crystal & case & functional & remark & d_min(Si–Mo), adsorbate Si to surface Mo [Å] & d_min(H–Mo), adsorbate H to surface Mo [Å] & shortest bond from adsorbate Si to surface Si [Å] & length of the longest Si-H bond within the adsorbed species [Å] & length of the longest Si-Si bond within the adsorbed species [Å] \\
\hline
SiH3SiHSiH3 adsorbed on Br-precovered (7.4 nm⁻²) Si-terminated Mo3Si(110) & 1.35 nm² cell & rev-vdW-DF2 & the layer rearranges into a higher form than its reference, and a lower one may exist & 3.01 & 1.84 & 2.42 & 1.60 & 2.36 \\